## Mn₁₂Ge₅ (space group No. 155)
DFT (r2SCAN) results
E_form of the lowest-energy stoichiometric antisite pair: 1.27 eV